First-principles data

DFT-HSE06 run on C1 K1 N1(010) surface (No. 9), t_film = 6.5 Å finished: EA = 0.54 eV
DFT-r2SCAN run on Ag1 Ba1 Cd1 Ge2 (No. 22) finished: crystal density = 6.972 g cm⁻³, mean nearest-neighbour (NN) spacing = 2.822 Å, average bond length from Cd to its 4 closest atoms = 2.775 Å
HISS run on Cs2CeCl6 (Fm-3m), (111) surface, 12.2 Å film finished: theoretical E_gap = 4.01 eV
DFT-HSE06 run on Mg1 Pd6 Zn5(010) surface (No. 65), t_film = 12.3 Å finished: theoretical E_gap = 0.00 eV